DFT results

Crystal  Space group  Case  Method  Remark  Result
HfFePtAl  F-43m  (110) surface, 6.6 Å film  HSE06  -  work function 4.48 eV
rhombohedral barium strontium lutetium oxide BaSr<sub>2</sub>Lu<sub>4</sub>O<sub>9</sub>  R3  -  r2SCAN  -  hole effective mass m<sub>h</sub>* harmonically averaged over directions 1.200 mₑ; enthalpy of mixing ΔH<sub>mix</sub> from the R3 end members Ba<sub>3</sub>Lu<sub>4</sub>O<sub>9</sub> and Sr<sub>3</sub>Lu<sub>4</sub>O<sub>9</sub> -12.19 meV atom⁻¹
Ti10CuSb5  C2  neutral Cu-on-Ti antisite (6-fold site), 32-atom cell, from the pure elements  LDA  doubtful: it includes the strain energy of another functional's geometry  energy of formation 1.58 eV
hexagonal intermetallic LaPdGa  P-6m2  -  r2SCAN  -  a-axis lattice constant 4.471 angstrom; c 3.987 angstrom
orthorhombic magnesium scandium aluminum oxide MgScAlO<sub>4</sub>  Imma  neutral scandium-site vacancy, cell size N<sub>atoms</sub> = 28  PBEsol  -  cell spin magnetic moment 3 Bohr magnetons; largest local spin magnetic moment μ<sub>spin</sub> 0.387 Bohr magnetons
8H-carborundum  -  manganese at the silicon position (site 2 of 4), 3.12% Mn doping  r2SCAN  -  a-axis lattice constant 3.082 angstrom; c 20.18 angstrom; average distance from the dopant site to its 4 nearest neighbors 1.961 angstrom; ΔV/V (per-atom volumes) 0.414 %
(100) tetragonal K<sub>2</sub>CdSiTe<sub>4</sub> surface  I-42m  slab thickness = 4.2 Å  r2SCAN  -  surface energy 0.22 J/m²
rhombohedral intermetallic Ti<sub>2</sub>Ni<sub>2</sub>Zn<sub>3</sub>  R-3m  cobalt at the nickel position, 1 in every 8 substituted  r2SCAN+rVV10  -  energy of substitution 0.31 eV
tetragonal hafnium titanium germanide HfTi<sub>2</sub>Ge<sub>2</sub>  P4/mbm  neutral hafnium-site vacancy, cell size N<sub>atoms</sub> = 30  r2SCAN  -  density of states N(E) averaged over approximately E<sub>F</sub> ± 0.4 eV 0.684 states/eV per atom
WSSe  Pnma  neutral S vacancy, 24-atom cell, from the pure elements  SCAN  doubtful: it includes the strain energy of another functional's geometry  energy of formation 3.44 eV
(110) tetragonal intermetallic FePt<sub>8</sub> surface  I4/mmm  slab thickness = 11.7 Å  HSE06  doubtful: it includes the strain energy of another functional's geometry  surface energy 1.97 J/m²
Ca4MgAu  F-43m  -  PBEsol  -  density of states N(E) averaged over approximately E<sub>F</sub> ± 0.4 eV 0.939 states/eV per atom
Zn8SeTe7  P3m1  neutral Te vacancy (site 4 of 7), 48-atom cell, from the pure elements  r2SCAN  -  energy of formation 3.58 eV
tetragonal copper manganese telluride Cu<sub>4</sub>MnTe<sub>4</sub>  I-42m  -  LDA  -  calculated bandgap energy 0.00 eV
hexagonal manganese germanide Mn<sub>2</sub>Ge  P6<sub>3</sub>/mmc  -  r2SCAN  -  density of states N(E) averaged over approximately E<sub>F</sub> ± 0.4 eV 0.540 states/eV per atom; spin polarisation of the electronic states near the Fermi level -23.66 %; largest local spin magnetic moment μ<sub>spin</sub> 3.465 Bohr magnetons
tetragonal intermetallic ScZn<sub>2</sub>Ga  P4/mmm  lead at the gallium position, 1 in every 8 substituted  HSE06  -  density of states N(E) averaged over approximately E<sub>F</sub> ± 0.4 eV 0.417 states/eV per atom
tetragonal intermetallic Sc<sub>2</sub>CoAl<sub>8</sub>  P4/mmm  neutral aluminum interstitial, cell size N<sub>atoms</sub> = 33  PBEsol  -  density of states N(E) averaged over approximately E<sub>F</sub> ± 0.4 eV 0.375 states/eV per atom
tetragonal titanium tungsten germanide Ti<sub>2</sub>WGe<sub>2</sub>  P4/mbm  neutral hydrogen interstitial, supercell size: 30 atoms, reference: pure elements  PET-MAD-S 1.6 (machine-learned potential)  -  energy of formation -0.30 eV
(101) tetragonal intermetallic NiAuSn<sub>4</sub> surface  P4/mmm  slab thickness = 14.9 Å  HSE06  doubtful  density of states N(E) averaged over approximately E<sub>F</sub> ± 0.2 eV 0.391 states/eV per atom
monoclinic Hf<sub>4</sub>Zr<sub>8</sub>Nb<sub>4</sub>CN<sub>15</sub>  Cm  -  optB88-vdW  -  density of states N(E) averaged over approximately E<sub>F</sub> ± 0.4 eV 0.367 states/eV per atom
intermetallic Au<sub>5</sub>CuBi<sub>4</sub>  -  (110) slab, around 12 angstroms thick, outermost bismuth swapped out for antimony  PBEsol  -  work function 4.60 eV
monoclinic intermetallic Fe<sub>2</sub>Pt<sub>4</sub>Ni<sub>5</sub>  C2/m  neutral platinum-site vacancy (next to 1 Fe, 7 Ni and 4 Pt), supercell size: 33 atoms, reference: pure elements  PBEsol  -  energy of formation 1.79 eV
monoclinic GdGaO<sub>3</sub> (gadolinium orthogallate)  C2/m  -  ωB97X  -  largest local spin magnetic moment μ<sub>spin</sub> 6.829 Bohr magnetons
Hf2Ni2Sn  P42/mnm  (100) surface, 3.5 Å film  PBEsol+DMFT  -  long-time d-shell moment in the paramagnet (maximum over sites) 0.071 Bohr magnetons; largest instantaneous d-shell magnetic moment 1.041 Bohr magnetons; quasiparticle mass renormalization 1.100
(110) cubic intermetallic PdAl<sub>2</sub> surface  Fm-3m  slab thickness = 10.4 Å  r2SCAN  -  density of states N(E) averaged over approximately E<sub>F</sub> ± 0.2 eV 0.428 states/eV per atom
MnB4  Pnnm  (010) surface, 10.7 Å film  PBEsol  -  work function 5.86 eV
(11-20) rhombohedral NiTeS<sub>2</sub> surface  R-3m  slab thickness = 6.8 Å  r2SCAN  -  average nearest-neighbor distance ⟨d<sub>NN</sub>⟩ 2.300 angstrom; vertical distance between the film's topmost and bottommost nuclei 5.099 angstrom; shortest interatomic distance 2.150 angstrom
tetragonal intermetallic HfTiMoNi  P4mm  neutral nickel-site vacancy, cell size N<sub>atoms</sub> = 32  HSE12  -  density of states N(E) averaged over approximately E<sub>F</sub> ± 0.4 eV 0.573 states/eV per atom
LaInO  P4/nmm  (100) surface, 4.0 Å film  HSE06  doubtful: it includes the strain energy of another functional's geometry  surface energy 0.72 J/m²
trigonal intermetallic Pd<sub>2</sub>Ag<sub>7</sub>  P-31m  magnesium at the silver position (next to 10 Ag and 2 Pd), 1 in every 21 substituted  r2SCAN  -  a-axis lattice constant 4.992 angstrom; c 6.939 angstrom; average distance from the dopant site to its 12 nearest neighbors 2.866 angstrom; ΔV/V (per-atom volumes) 0.052 %
tetragonal AcOCl (actinium oxychloride)  P4/nmm  (100) facet, slab thickness = 4.2 Å  r2SCAN  -  E<sub>vac</sub> − E<sub>VBM</sub> 6.67 eV
hexagonal vanadium molybdenum chromium nitride VMo<sub>2</sub>CrN<sub>4</sub>  P-6m2  tungsten at the molybdenum position, 1 in every 8 substituted  r2SCAN  -  a-axis lattice constant 2.767 angstrom; c 10.97 angstrom; average distance from the dopant site to its 6 nearest neighbors 2.169 angstrom; ΔV/V (per-atom volumes) 0.121 %